DFT results

Q: What does r2SCAN give for an O atom (bonded to 3 Ga; 2.81 Å from the defect) at an O vacancy (charge 0; the missing O was bonded to 2 In and 2 Ga; nearest metals Ga at 1.0 Å, Ga at 2.2 Å, In at 2.2 Å, In at 2.8 Å and Ga at 3.2 Å) in amorphous In-Ga oxide (In:Ga = 1:5) (remark: not checked against measurements; a learned potential made the glass; with the core hole its sign may differ)?
A: The initial-state O 1s core-level shift (CLS) from the mean O binding energy in the defect-free film is 0.15 eV and the initial-state chemical shift of the O 1s XPS binding energy from the same atom's defect-free value is -0.10 eV.

Task: estimate the r2SCAN result for an O atom (bonded to 2 In and 1 Ga; 2.67 Å from the defect) at an O vacancy with two H 2.1 and 4.1 Å away (charge +2; as one H on metal and a hydroxyl; the missing O was bonded to 1 In and 2 Ga; the metals nearest to the vacant site are Ga at 2.4 Å, In at 2.5 Å, Ga at 2.6 Å, In at 3.2 Å and In at 3.3 Å) in non-crystalline In–Ga–Zn oxide with [In]:[Ga]:[Zn] = 3:2:1 (remark: not checked against measurements; a learned potential made the glass; without the cell's charged background, about 0.2 eV higher per unit of positive charge; with the core hole its sign may differ).
Answer: initial-state O 1s core-level shift (CLS) from the mean O binding energy in the defect-free film -0.41 eV and initial-state chemical shift of the O 1s XPS binding energy from the same atom's defect-free value -0.05 eV

Q: What does r2SCAN give for an O atom (neighbours Ga at 1.82 Å (which has 4 O), Ga at 1.84 Å (4 O), Zn at 2.05 Å (4 O)) in amorphous Ga-Zn oxide (Ga:Zn = 2:1) (defect-free, quenched sample 4) (remark: not checked against measurements; a learned potential made the glass)?
A: The initial-state O 1s core-level shift (CLS) from the mean O binding energy in the defect-free film is -0.18 eV.

Q: What does r2SCAN give for an O atom (bonded to 3 In and 1 Ga; 2.69 Å from the defect) at interstitial H (charge +1; as a hydroxyl; nearest metals Ga at 2.4 Å, In at 2.6 Å, In at 2.6 Å, In at 2.7 Å and In at 2.9 Å) in amorphous In-Ga-O with In:Ga = 1:1 (remark: not checked against measurements; a learned potential made the glass; without the cell's charged background, about 0.2 eV higher per unit of positive charge; with the core hole its sign may differ)?
A: The initial-state O 1s core-level shift (CLS) from the mean O binding energy in the defect-free film is 0.29 eV and the initial-state chemical shift of the O 1s XPS binding energy from the same atom's defect-free value is 0.20 eV.